Simulation summary

1. NiCo2RuSi8 in P4/mmm: GFN1-xTB (tight binding) (remark: doubtful: it relaxed to a cell whose proportions differ from the given one's by over 8%) minimum optical phonon frequency ω_min at the Γ point (imaginary modes negative) 26.13 cm-1
2. ordered In0.5Al0.5P in P3m1, with the lattice vectors of GaAlP2: PBEsol minimum optical phonon frequency ω_min at the Γ point (imaginary modes negative) 43.78 cm-1, direction-averaged optical dielectric constant 9.109
3. AlNiRuTi in P4mm: PET-OMat-S (machine-learned potential) minimum optical phonon frequency ω_min at the Γ point (imaginary modes negative) 164.9 cm-1
4. InBNP in P3m1: PBEsol minimum optical phonon frequency ω_min at the Γ point (imaginary modes negative) 127.7 cm-1
5. hafnium(IV) sulfide, ultrathin sheet: PBE+D3(BJ) minimum optical phonon frequency ω_min at the Γ point (imaginary modes negative) 145.4 cm-1
6. SnAl in P-6m2, under uniaxial strain of -3% in the [0001] direction: PBE minimum optical phonon frequency ω_min at the Γ point (imaginary modes negative) 116.3 cm-1
7. TiW3S3Se5 in P3m1: GFN1-xTB (tight binding) minimum optical phonon frequency ω_min at the Γ point (imaginary modes negative) 11.91 cm-1
8. ordered Hf0.25Zr0.75Se2 in P-3m1: PBE+D3(BJ) minimum optical phonon frequency ω_min at the Γ point (imaginary modes negative) 60.36 cm-1
9. ordered Na0.5Li0.5S in P3m1: PBEsol minimum optical phonon frequency ω_min at the Γ point (imaginary modes negative) -51.84 cm-1
10. AlAgOSe in R3m: SevenNet-0 (machine-learned potential) minimum optical phonon frequency ω_min at the Γ point (imaginary modes negative) 35.52 cm-1
11. tantalum(III) nitride in P63/mmc: PBEsol minimum optical phonon frequency ω_min at the Γ point (imaginary modes negative) 122.5 cm-1
12. half-Heusler FeTaSb: WC minimum optical phonon frequency ω_min at the Γ point (imaginary modes negative) 183.1 cm-1
13. PbPtSi in F-43m: PBEsol minimum optical phonon frequency ω_min at the Γ point (imaginary modes negative) 133.1 cm-1
14. ordered Si0.5Ge0.25Sn0.25 in P-4m2, under biaxial strain of +1% in the (110) plane, other dimensions fixed: GFN1-xTB (tight binding) minimum optical phonon frequency ω_min at the Γ point (imaginary modes negative) 46.45 cm-1
15. BiLi2SbO4 in Pmma: SevenNet-l3i5 (machine-learned potential) minimum optical phonon frequency ω_min at the Γ point (imaginary modes negative) -200.7 cm-1
16. ordered In0.5Al0.5N in P3m1: PBEsol minimum optical phonon frequency ω_min at the Γ point (imaginary modes negative) 66.38 cm-1
17. ordered Cd0.25Zn0.75S0.5Se0.5 in R3m, (11-20) in-plane biaxial strain of +1.2%: r²SCAN minimum optical phonon frequency ω_min at the Γ point (imaginary modes negative) 38.73 cm-1, direction-averaged optical dielectric constant 5.979, zero-frequency electronic refractive index (directional average) 2.445
18. Sn2CuAgNi4 in R3m: PET-OMat-S (machine-learned potential) minimum optical phonon frequency ω_min at the Γ point (imaginary modes negative) 39.19 cm-1
19. ScYLa2O6 in Pm: PBE minimum optical phonon frequency ω_min at the Γ point (imaginary modes negative) 82.74 cm-1
20. titanium orthosilicate in Cmmm: PET-MAD-S 1.6 (machine-learned potential) minimum optical phonon frequency ω_min at the Γ point (imaginary modes negative) 115.2 cm-1
21. gallium(III) antimonide, under uniaxial strain of +3% in the [110] direction: MACE-MPA-0 (machine-learned potential) minimum optical phonon frequency ω_min at the Γ point (imaginary modes negative) 193.6 cm-1
22. cubic strontium titanium trioxide, under uniaxial strain of +1% in the [001] direction: PBE minimum optical phonon frequency ω_min at the Γ point (imaginary modes negative) -178.4 cm-1, direction-averaged optical dielectric constant 6.347; vs observed: unstrained SrTiO3 (Pm-3m): electronic permittivity 6.1 (from refractive index squared)
23. Al2CoRu in P4/mmm, under +6.75% shear between [110] and [001]: MACE-MPA-0 (machine-learned potential) minimum optical phonon frequency ω_min at the Γ point (imaginary modes negative) 164.2 cm-1
24. CuAu-ordered InGaSb2 in P-4m2: PBEsol minimum optical phonon frequency ω_min at the Γ point (imaginary modes negative) 41.80 cm-1
25. LuPb2NbO6 in P4/mmm: MACE-MPA-0 (machine-learned potential) minimum optical phonon frequency ω_min at the Γ point (imaginary modes negative) -268.7 cm-1
26. ordered AlP0.5Sb0.5 in R3m, external pressure of 2 GPa: PBEsol minimum optical phonon frequency ω_min at the Γ point (imaginary modes negative) 65.10 cm-1
27. Ru2TaTi in P2/m: PET-OMat-S (machine-learned potential) minimum optical phonon frequency ω_min at the Γ point (imaginary modes negative) 53.82 cm-1
28. PtSr2TeO6 in I4/m: SevenNet-l3i5 (machine-learned potential) minimum optical phonon frequency ω_min at the Γ point (imaginary modes negative) -78.13 cm-1
29. BeZrSi in P63/mmc, (11-20) in-plane biaxial strain of -2%: LDA minimum optical phonon frequency ω_min at the Γ point (imaginary modes negative) 194.7 cm-1
30. ordered Hg0.5Zn0.5Te in R3m, (0001) in-plane biaxial strain of +3%: PET-OMAD-S (machine-learned potential) minimum optical phonon frequency ω_min at the Γ point (imaginary modes negative) 27.30 cm-1
31. rock-salt NaBr in Fm-3m, +4.5% biaxial strain in the (001) plane: PW91 minimum optical phonon frequency ω_min at the Γ point (imaginary modes negative) 77.47 cm-1
32. ordered In0.5Ga0.5Se in P-3m1: PET-OMat-S+D3(BJ) (machine-learned potential) minimum optical phonon frequency ω_min at the Γ point (imaginary modes negative) 17.91 cm-1